Si: the Si(001) surface with 1 C, 2 Ge and 1 H added, structure 87b69d was studied in r²SCAN, where its energy relative to the starting structure equals -0.51 eV.
HfO2: monoclinic HfO2 with 1 Ag, 2 N and 1 H added, and 3 O removed, structure d987ec was studied in PBEsol, where its energy relative to the starting structure equals -0.25 eV.